DFT results

Calculations on a regular C–C bond in the near-interface region of SiO2-covered 4H-SiC polar surfaces (structural model 4) (1.1 Å into the 4H-SiC from interface 1, the Si face, (0001), of 4H-SiC against SiO2, total charge 0, reaction: C-C + HCl → C-Cl + H-C) with r²SCAN (remark: one path at one site in one model; the end is hardly a minimum; not checked against measurements) yield an energy of the final state relative to the neutral site alone and HCl in the gas of 5.30 eV.